Within r2SCAN+D3(BJ), Hf2Zr2NbS10 in P3m1 (at 0.5 GPa) is found to have a change in volume of -1.437 %.
VTe2 in P63mc (at 1 GPa) was studied in rev-vdW-DF2, where its change in volume equals -3.110 %.
V6TeSe in P3 (at 3 GPa) was studied in DFT (r2SCAN), where its change in volume equals -1.499 %.
F<sub>2</sub>Na<sub>4</sub>SrTe<sub>2</sub> in P4/mmm (under 1 GPa pressure) was studied in r2SCAN+D3(BJ), where its change in volume equals -10.69 %.
NiCo2Ge2 in P4/mbm (at 10 GPa) was studied in DFT (r2SCAN), where its change in volume equals -4.476 %.
CuGaO<sub>6</sub>Si<sub>2</sub> in R3 (under 5 GPa pressure) was studied in hybrid DFT (HSE06), where its change in volume equals -2.150 %.
Within DFT (r2SCAN), HfN<sub>4</sub>Ti<sub>2</sub>Zr in R3m (under 3 GPa pressure) is found to have a change in volume of -1.056 %.
Ag<sub>2</sub>Cu<sub>2</sub>O<sub>3</sub> in I4<sub>1</sub>/amd (under 3 GPa pressure) was studied in DFT (r2SCAN), where its change in volume equals -2.385 %.